formula & space group & functional & lattice thermal conductivity in its best direction at 300 K by the Boltzmann equation in HSE06 [W/(m K)] \\
\hline
HgGa4As4S & R3m & HSE06 & 9.16 \\
wurtzite-derived Mg₂SbN₃ & Cmc2₁, orthorhombic & HSE06 & 48.16 \\
calcium ferrite-type CaAl₂O₄ & Pnma, orthorhombic & HSE06 & 21.46 \\
RuIn3 & P42/mnm & HSE06 & 4.53 \\